Zn6MnO8 in Fm-3m by PBE+U -> net magnetic moment 0.20 μB per atom
Co3Ni3Cd2N2 in P4mm by BLYP -> net magnetic moment 0.34 μB per atom
WIr3O8 in R-3, +2.4% (0001) biaxial strain, out-of-plane dimension fixed by GGA-PBE -> calculated band gap 0.00 eV
Pt2CuAl6 in I4/mmm, biaxial ε_∥ = +0.75%, (001) plane by GGA-PBE -> strain normal to the (001) plane -0.825 %